DFT results

With transition-state theory on optB88-vdW//r2SCAN+rVV10 (no better than guessing on published processes), we obtain for the initial uptake of tricarbonyl(2,3-dimethylbutadiene)ruthenium after the inhibitor acetic acid (100 Pa; a layer with a one-molecule gap in each cell wherever it stays, which leaves SiOCH with none) on bare Ru(0001) vs. methylated a-SiO₂ as a SiOCH model (2.8 nm⁻² Si-CH₃, 1.4 nm⁻² OH) (precursor at 10 Pa) (remark: r2SCAN+rVV10 missed its lab check on sticking probabilities; first steps on ideal surfaces, not a film's selectivity; one patch of a glass that a learned potential made; the limits are for a further step that takes 1 s or no time; the slab may have a lower form; this approach missed its lab check on selectivity; uptake on Ru(0001) is rough; uptake on SiOCH may be too low) a lower limit of log_10[R_uptake(Ru(0001))/R_uptake(SiOCH)] at 250 °C of -12.4, a lower limit of log_10[R_uptake(Ru(0001))/R_uptake(SiOCH)] at 350 °C of -10.4, an upper bound on log10 of the uptake-rate ratio, Ru(0001) to SiOCH, at 250 °C of -10.5 and an upper bound on log10 of the uptake-rate ratio, Ru(0001) to SiOCH, at 350 °C of -7.9.